{"compound": "InGaN2", "space_group": "I-42d", "method": "HSE06", "assured density-of-states mass of the holes in HSE06 [mₑ]": 1.46}
{"compound": "Ga₂InN₃", "space_group": "#36", "method": "HSE06", "assured density-of-states mass of the holes in HSE06 [mₑ]": 1.97}
{"compound": "HfCa₄N₄", "space_group": "#2", "method": "HSE06", "assured density-of-states mass of the holes in HSE06 [mₑ]": 2.58}
{"compound": "GeIBr", "space_group": "#164", "method": "HSE06", "assured density-of-states mass of the holes in HSE06 [mₑ]": 5.79, "mean hole mass within the layers in HSE06 [mₑ]": 2.099}
{"compound": "PbGe₂I₆", "space_group": "#166", "method": "HSE06", "assured density-of-states mass of the holes in HSE06 [mₑ]": 0.90, "mean hole mass within the layers in HSE06 [mₑ]": 0.942}